Task: estimate the HSE06 on r2SCAN geometries result for an In atom (bonded to 6 O at 2.06 to 2.37 Å) in InGaZnO4 (amorphous, low density, 5.53 g/cm³) (defect-free, quenched sample 3) (remark: such values missed their lab check, which had only other elements; a learned potential made the glass).
Answer: ¹¹⁵In NMR quadrupolar coupling parameter C_Q 149 MHz

Task: estimate the optB88-vdW//rev-vdW-DF2 result for the reaction chain-C6* → CCCCC* + C* on Si-terminated tetragonal WSi2(112) (chain-C6: a chain of bare carbon atoms) (remark: the same calculation in rev-vdW-DF2 missed its lab check; the surface itself rearranges; only an estimate, as no saddle converged).
Answer: reaction barrier measured from the adsorbed reactant 1.76 eV

Q: What does PBEsol on rescaled r2SCAN geometries give for S diffusing interstitially in iridium (Fm-3m) (remark: not checked against measurements; the small cell strains the interstitial, raising its energy; the small cell strains the saddle, raising its energy)?
A: The migration energy for three-dimensional diffusion excluding zero-point energy is 1.99 eV and the E_m for 3D diffusion (incl. r2SCAN ZPE) is 1.97 eV.

Q: What does ωB97M-V//ωB97X-D3(BJ) give for the gas-phase dissociation GaMe(OMe)⁻ → Ga(OMe) + CH3⁻ (remark: not checked against measurements)?
A: The ΔE_diss(0 K) is 2.26 eV.

Q: What does transition-state theory on r2SCAN+rVV10 give for the reaction Ge2H6(g) + H* → GeH3* + GeH4(g) (exchange with a surface group; the molecule's Ge atom gives one of its own H atoms to the leaving group, and takes the surface's) at a surface Si atom on fully strained Si0.5Ge0.5(001)-(2×1) on the Si lattice, H-covered, in-plane strain −2.0% (2.36 nm² cell) (remark: not checked against measurements; a lower path may exist; one random arrangement of the alloy)?
A: The log10[k(800 °C)/s⁻¹], starting from the adsorbed state is 5.2 and the log10[k(1000 °C)/s⁻¹], starting from the adsorbed state is 6.5.

Task: estimate the transition-state theory on r2SCAN+rVV10 result for tricarbonyl(trimethylenemethane)ruthenium adsorbed on a full inhibitor layer of butylphosphonic acid (bound by BuPO3H2 + OH* → PC4H10O3* + H2O; 0.7 per nm²) on SiOCH, modeled as methylated amorphous SiO2 with 2.8 Si-CH3 and 1.4 OH per nm² (1.45 nm² cell, gas at 10 Pa) (remark: not checked against measurements; one patch of a glass that a learned potential made; the slab may have a lower form; with estimated vibrations).
Answer: log10 θ_eq of the intact molecule at 250 °C, neglecting reactions -8.7

Q: What does r2SCAN+rVV10 give for the reaction MoO2Cl* → MoO2* + Cl* (further dissociation; following MoO2Cl2 → MoO2Cl* + Cl*; the grafted Mo is bonded to three Ge of the surface) on bare Ge(100), with buckled dimers (p(2×2)) (1.28 nm² cell) (remark: not checked against measurements; a lower path may exist)?
A: The activation barrier is 1.26 eV and the barrier for the reverse reaction is 0.67 eV.

Task: estimate the harmonic transition-state theory on r2SCAN+rVV10//rev-vdW-DF2 result for the reaction Rh(hfac)(CO)2* + O* → Rh(CO)2* + CF3C(O)2CHC(CF3)O* on Rh(211) (hfac: hexafluoroacetylacetonate) (remark: the same calculation in rev-vdW-DF2 missed its lab check on barriers; the path may rise further; the barrier may be too low, as DFT didn't follow the whole path; a much lower path may exist; only an estimate, as no saddle converged; the slab's lower magnetic state isn't used).
Answer: log10 of the forward rate constant in s⁻¹ at 200 °C, per site at unit coverages -1.5, log10 of the forward rate constant in s⁻¹ at 300 °C, per site at unit coverages 0.8, log10 of the forward rate constant in s⁻¹ at 400 °C, per site at unit coverages 2.5 and 300 °C reverse rate constant per site at unit coverages, log10(k/s⁻¹) 3.7

Q: What does transition-state theory on rev-vdW-DF2//r2SCAN+rVV10 give for butylphosphonic acid adsorbed on bare Mo(110) (1.12 nm² cell) (remark: this method missed its lab check on desorption)?
A: The Arrhenius activation energy of molecular desorption at 250 °C is 1.75 eV, the lg(k_des/s⁻¹), molecular desorption, T = 150 °C is -1.8, the lg(k_des/s⁻¹), molecular desorption, T = 250 °C is 2.2, the lg(k_des/s⁻¹), molecular desorption, T = 350 °C is 4.9 and the lg(k_des/s⁻¹), molecular desorption, T = 450 °C is 6.8.

Task: estimate the HSE06 on r2SCAN+rVV10 geometries result for a NaCl-type SrO–BaO superlattice with (110) orientation (2 and 2 cation planes in turn, stress-free) (remark: not checked against measurements).
Answer: energy relative to 0.5 rock-salt SrO + 0.5 rock-salt BaO 44.4 meV per formula unit

Q: What does PBE0-D3(BJ)//ωB97X-D3(BJ) give for the gas-phase dissociative ionization e⁻ + CoH(CO)2 → Co(CO)2 + H⁺ + 2 e⁻ (remark: not checked against measurements; the double hybrid and the other functionals disagree)?
A: The thermochemical threshold E_th(0 K) is 15.79 eV.

Task: estimate the r2SCAN-D4//ωB97X-D3(BJ) result for the gas-phase ion-pair formation e⁻ + [InCl3]2 → InCl3⁺ + InCl3⁻ + e⁻ (remark: not checked against measurements).
Answer: thermochemical threshold E_th(0 K) 9.56 eV